DFT results

Task: estimate the rev-vdW-DF2 result for Zn on Se's site in free-standing monolayer 2H-WSe2 (remark: not checked against measurements).
Answer: ΔHf of the neutral defect vs. hcp Zn and solid Se 3.46 eV

Q: What does rev-vdW-DF2 give for Bi_B–V_N complex in free-standing monolayer h-BN (remark: depends on the cell's size; not checked against measurements)?
A: The formation energy when neutral (from solid Bi, α-B and N2 gas) is 9.32 eV.

Q: What does rev-vdW-DF2 give for 2% biaxially tensile-strained free-standing ML 2H-MoS2 containing one P_S defect (remark: not checked against measurements)?
A: The formation energy when neutral (from black P and α-S) is 1.85 eV.

Q: What does DFT-HSE06 give for Mo on W's site in free-standing monolayer WS2 (2H) under 2% biaxial tension (remark: not checked against measurements)?
A: The formation energy of the neutral defect, referenced to bcc Mo and bcc W is -0.20 eV.

Q: What does DFT-HSE06 give for NO at the S site of a free-standing CdI2-type (1T) HfS2 monolayer (remark: not checked against measurements)?
A: The formation energy when neutral (from N2 gas, O2 gas and α-S) is -0.39 eV.

Q: What does rev-vdW-DF2 give for interstitial Ti inside the layer in free-standing monolayer TiS3 (remark: depends on the cell's size; a carrier spreads over the cell; the same atoms are lower as another defect; not checked against measurements)?
A: The neutral-defect formation energy with μ_Ti from hcp Ti is -0.70 eV, the neutral defect formation energy (Ti-rich) is -0.70 eV and the neutral defect formation energy (S-rich) is 3.46 eV.